DFT results

undercoordinated As with one dangling bond, two bonds to Ga and one to Al near the interface of Al₂O₃-capped, As-terminated GaAs(001), 1.0 Å into the GaAs from interface 2, the lower As-terminated (001) face of GaAs against Al2O3, total charge 0, reaction: among the atoms of As• + HF, a step that breaks As-H and Al-F and forms As-H and Al-F by hybrid DFT (HSE06) (remark: one path at one site in one model; the dangling bond's spin starts on another atom; an end point may not be fully relaxed; not checked against measurements) -> energy of the initial state relative to the neutral passivated site alone and a free H atom -2.96 eV, energy of the final state relative to the neutral passivated site alone and a free H atom -1.87 eV